r2SCAN run on cobalt hafnium zirconium silicide Co6HfZr2Si6 (space group C2/m), sheared by +1.8% between the [010] and [001] axes finished: average nearest-neighbor distance ⟨dNN⟩ = 2.345 Å, shortest Si–neighbor distance in the first coordination shell = 2.215 Å, longest center-to-vertex distance in the Si coordination polyhedron = 2.352 Å
r2SCAN run on CdMoF6 (space group R-3), +1.6% biaxial strain in the (0001) plane, other dimensions held finished: average nearest-neighbor distance ⟨dNN⟩ = 1.995 Å, shortest Mo–neighbor distance in the first coordination shell = 1.961 Å, longest center-to-vertex distance in the Mo coordination polyhedron = 1.961 Å
PBEsol run on Ni5AuIn2 (space group I4/mmm), on the lattice of CoNi5In2 finished: average nearest-neighbor distance ⟨dNN⟩ = 2.604 Å, mean distance between the gold site and the 12 closest atoms = 2.606 Å
r2SCAN run on intermetallic CoNi2Cu3Sn6 (space group P3m1), at the lattice parameters of CoAu2Cu3Sn6 finished: average nearest-neighbor distance ⟨dNN⟩ = 2.632 Å, mean distance between the nickel site and the 8 closest atoms = 2.661 Å
rev-vdW-DF2 run on H2Hg2O3 (space group P-3m1), at the lattice parameters of H2Cd2O3 finished: average nearest-neighbor distance ⟨dNN⟩ = 1.580 Å, mean distance between the mercury site and the 6 closest atoms = 2.389 Å
r2SCAN run on intermetallic Ir7Sn (space group Fm-3m), at the lattice parameters of Ir7Al finished: average nearest-neighbor distance ⟨dNN⟩ = 2.716 Å, mean distance between the tin site and the 12 closest atoms = 2.716 Å
rev-vdW-DF2 run on CrSCl (space group Pmmn), ε_biax = +1% in the (001) plane, all other strains zero finished: average nearest-neighbor distance ⟨dNN⟩ = 2.370 Å, shortest Cl–neighbor distance in the first coordination shell = 2.367 Å, longest center-to-vertex distance in the Cl coordination polyhedron = 2.367 Å
r2SCAN run on Cr2Ir3Pt3 (space group Fmmm), on the lattice of Cr2Co3Ir3 finished: average nearest-neighbor distance ⟨dNN⟩ = 2.601 Å, mean distance between the platinum site and the 12 closest atoms = 2.625 Å
r2SCAN+D3(BJ) run on C4Cl3CoO4Ge (space group R3), at the lattice parameters of C4Cl3CoO4Si finished: average nearest-neighbor distance ⟨dNN⟩ = 1.501 Å, mean distance between the germanium site and the 4 closest atoms = 2.200 Å
r2SCAN run on intermetallic TaMoPt4 (space group Pmmm), at the lattice parameters of VMoPt4 finished: average nearest-neighbor distance ⟨dNN⟩ = 2.724 Å, mean distance between the tantalum site and the 12 closest atoms = 2.762 Å
rev-vdW-DF2 run on SnSi3Sb4S4 (space group P1), at the lattice parameters of SnSi3As4S4 finished: average nearest-neighbor distance ⟨dNN⟩ = 2.349 Å, mean distance between the antimony site and the 3 closest atoms = 2.751 Å
r2SCAN run on YSi2 (space group P6/mmm), +1.12% shear strain between [1-100] and [11-20] finished: average nearest-neighbor distance ⟨dNN⟩ = 2.593 Å, shortest Y–neighbor distance in the first coordination shell = 3.071 Å, longest center-to-vertex distance in the Y coordination polyhedron = 3.097 Å
r2SCAN run on intermetallic Mn2Au4Pd3 (space group C2/m), at the lattice parameters of Mn2Au4Cu3 finished: average nearest-neighbor distance ⟨dNN⟩ = 2.730 Å, mean distance between the palladium site and the 12 closest atoms = 2.766 Å
PBEsol run on barium bismuth oxide BaBiO3 (space group Pm-3m), at a pressure of 1.5 GPa (remark: doubtful: the cells may differ in a second way, such as a distortion that only some of them made, so their differences needn't come from the stated change) finished: average nearest-neighbor distance ⟨dNN⟩ = 2.346 Å, shortest Bi–neighbor distance in the first coordination shell = 2.162 Å, longest center-to-vertex distance in the Bi coordination polyhedron = 2.183 Å
r2SCAN run on SbGaN2 (space group P-3m1), at the lattice parameters of AlGaN2 finished: average nearest-neighbor distance ⟨dNN⟩ = 2.012 Å, mean distance between the antimony site and the 6 closest atoms = 2.179 Å
PBEsol run on intermetallic FePt4Pd (space group P4/mmm), two-up, one-down spin sequence finished: average nearest-neighbor distance ⟨dNN⟩ = 2.674 Å
r2SCAN run on SrCuTeO6 (space group P-31c), ε_biax = +2.4% in the (0001) plane, all other strains zero finished: average nearest-neighbor distance ⟨dNN⟩ = 2.010 Å, shortest Te–neighbor distance in the first coordination shell = 1.934 Å, longest center-to-vertex distance in the Te coordination polyhedron = 1.934 Å
r2SCAN run on Ca3MgMo4O16 (space group C2), +1.5% shear strain between [001] and [010] finished: average nearest-neighbor distance ⟨dNN⟩ = 1.885 Å, shortest Mo–neighbor distance in the first coordination shell = 1.757 Å
r2SCAN run on 15R-SiC (space group R3m), uniaxial ε_[1-100] = +1.6%, ε⊥ = 0 finished: average nearest-neighbor distance ⟨dNN⟩ = 1.892 Å, shortest C–neighbor distance in the first coordination shell = 1.891 Å, longest center-to-vertex distance in the C coordination polyhedron = 1.905 Å
HSE06 run on CuPN2 (space group I-42d), -2.4% uniaxial strain along [001], other dimensions held finished: average nearest-neighbor distance ⟨dNN⟩ = 1.746 Å, shortest N–neighbor distance in the first coordination shell = 1.627 Å, longest center-to-vertex distance in the N coordination polyhedron = 1.627 Å
r2SCAN run on CoRu7 (space group Fm-3m), on the lattice of CoNi7 finished: average nearest-neighbor distance ⟨dNN⟩ = 2.464 Å, mean distance between the ruthenium site and the 12 closest atoms = 2.464 Å
r2SCAN run on HfZrSiO6 (space group P3m1), at the lattice parameters of HfZrTiO6 finished: average nearest-neighbor distance ⟨dNN⟩ = 2.015 Å, mean distance between the silicon site and the 8 closest atoms = 2.031 Å
r2SCAN run on cadmium zinc telluride Cd2Zn5Te7 (space group R3m), ε_biax = +1% in the (0001) plane, all other strains zero finished: average nearest-neighbor distance ⟨dNN⟩ = 2.682 Å, shortest Te–neighbor distance in the first coordination shell = 2.652 Å, longest center-to-vertex distance in the Te coordination polyhedron = 2.835 Å
HSE06 run on niobium oxide Nb2O5 (space group C2/m), sheared by +3.38% between the [100] and [010] axes finished: average nearest-neighbor distance ⟨dNN⟩ = 1.843 Å, shortest Nb–neighbor distance in the first coordination shell = 1.805 Å, longest center-to-vertex distance in the Nb coordination polyhedron = 2.122 Å